Simulation summary

compound & symmetry & case & method & remark & result \\
\hline
Ti4O (titanium oxide) & Pm-3m, cubic & - & PBEsol & - & DOS near EF (about ±0.2 eV) 0.801 states/eV per atom; arithmetic mean of the Voigt and Reuss shear moduli 88.00 GPa; VRH-averaged elastic modulus E 223.7 GPa; C11 264.7 GPa; C12 112.0 GPa; C44 96.73 GPa \\
intermetallic Pd3PtPb4 & Pm, monoclinic & - & HSE12s+SOC & - & DOS near EF (about ±0.2 eV) 0.301 states/eV per atom \\
Ti2SiGe & P2/m, monoclinic & - & HSE06 & - & DOS near EF (about ±0.2 eV) 0.336 states/eV per atom; mean magnitude of the group velocity on the Fermi surface 4.444 10⁵ m/s; arithmetic mean of the Voigt and Reuss shear moduli 42.86 GPa; VRH-averaged elastic modulus E 115.8 GPa; Poisson's ratio (Voigt–Reuss–Hill average) 0.351; speed of sound (longitudinal, polycrystalline) 5.893 km s⁻¹ \\
SnSi3 (tin silicide) & P-6m2, hexagonal & same cell size and shape as GeSi3 & LDA & - & DOS near EF (about ±0.2 eV) 0.132 states/eV per atom \\
Zr3NbC4 & Cmmm & - & BLYP & - & DOS near EF (about ±0.2 eV) 0.253 states/eV per atom \\
NiNO2F6 & Cmmm, orthorhombic & under 1.5 GPa & optB86b-vdW & - & DOS near EF (about ±0.2 eV) 0.703 states/eV per atom; spin polarisation near the Fermi level -79.90 %; largest atomic spin magnetic moment 0.352 Bohr magnetons \\
IrPt & P4/nmm & - & PBEsol & - & DOS near EF (about ±0.2 eV) 1.133 states/eV per atom; mean magnitude of the group velocity on the Fermi surface 4.480 10⁵ m/s; arithmetic mean of the Voigt and Reuss shear moduli 142.4 GPa; VRH-averaged elastic modulus E 373.5 GPa; C11 563.9 GPa; C12 195.1 GPa \\
Lu3GaAlN5 (lutetium gallium aluminum nitride) & I4mm, tetragonal & same cell size and shape as Sc3GaAlN5 & AM05 & - & DOS near EF (about ±0.2 eV) 0.014 states/eV per atom \\
ZnV4GaC2 (zinc vanadium gallium carbide) & P-6m2, hexagonal & same cell size and shape as MgV4GaC2 & r2SCAN+SOC & - & DOS near EF (about ±0.2 eV) 0.541 states/eV per atom \\
intermetallic V2AgPd5 & I4/mmm, tetragonal & - & LDA & not the ground state & DOS near EF (about ±0.2 eV) 1.213 states/eV per atom; spin polarisation near the Fermi level 93.34 %; largest atomic spin magnetic moment 1.576 Bohr magnetons \\
intermetallic Ta3CrMo2 & P4/mmm, tetragonal & same cell size and shape as Ta3WMo2 & HSE06 & - & DOS near EF (about ±0.2 eV) 0.743 states/eV per atom \\
Co2NbSi2 (cobalt niobium silicide) & I4/mmm, tetragonal & (100) in-plane biaxial strain of +0.8% & HSE06 & - & DOS near EF (about ±0.2 eV) 0.335 states/eV per atom; elastic strain energy 2.149 meV atom⁻¹; mean in-plane stress (negative in compression) 3.374 GPa \\
β1-Cu3Al & - & uniaxial strain ε = +0.75% along [111] & HSE06 & - & DOS near EF (about ±0.2 eV) 0.222 states/eV per atom; mean magnitude of the group velocity on the Fermi surface 14.32 10⁵ m/s; elastic strain energy 0.318 meV atom⁻¹; axial stress under uniaxial loading (tensile positive) 1.411 GPa \\
B1 ZnTe & - & - & PBEsol & - & DOS near EF (about ±0.2 eV) 0.508 states/eV per atom; mean magnitude of the group velocity on the Fermi surface 6.853 10⁵ m/s; E − EZB 233.2 meV atom⁻¹ \\
BaLaCuO4 (barium lanthanum copper oxide) & I4mm, tetragonal & (001) in-plane biaxial strain of +3% & LAK & - & DOS near EF (about ±0.2 eV) 0.226 states/eV per atom \\
SrAgSn & P63/mmc & on the lattice of BaAgSn & rev-vdW-DF2 & - & DOS near EF (about ±0.2 eV) 0.957 states/eV per atom \\
intermetallic CaLaCoGa & F-43m, cubic & - & HSE06 & not the ground state & DOS near EF (about ±0.2 eV) 0.447 states/eV per atom; spin polarisation near the Fermi level 25.81 %; arithmetic mean of the Voigt and Reuss shear moduli 29.48 GPa; VRH-averaged elastic modulus E 73.19 GPa; C11 74.93 GPa; C12 33.29 GPa \\
intermetallic V6RhCo & Pm-3, cubic & - & r2SCAN & - & DOS near EF (about ±0.2 eV) 0.682 states/eV per atom \\
Rh2Sn3Si (rhodium tin silicide) & Fmm2, orthorhombic & - & r2SCAN & - & DOS near EF (about ±0.2 eV) 0.362 states/eV per atom \\
LaCo2Sn2B (lanthanum cobalt tin boride) & P4/mmm, tetragonal & same cell size and shape as LaCo2Ga2B & HSE06 & - & DOS near EF (about ±0.2 eV) 0.235 states/eV per atom; spin polarisation near the Fermi level -1.56 %; largest atomic spin magnetic moment 1.098 Bohr magnetons \\
RuSi2 (ruthenium silicide) & I4/mcm, tetragonal & same cell size and shape as CoSi2 & PBEsol & - & DOS near EF (about ±0.2 eV) 0.582 states/eV per atom \\
intermetallic BaPt2Zn2 & I4/mmm, tetragonal & under 3 GPa & r2SCAN+SOC & - & DOS near EF (about ±0.2 eV) 0.366 states/eV per atom \\
intermetallic MoNi6Zn & P4/mmm, tetragonal & - & r2SCAN & doubtful: the average over energy may be far from the value at the Fermi level itself, and can even change the other way & DOS near EF (about ±0.2 eV) 0.382 states/eV per atom \\
intermetallic TiTaNbRh & F-43m, cubic & same cell size and shape as TiTaMoRh & MVS & - & DOS near EF (about ±0.2 eV) 0.876 states/eV per atom \\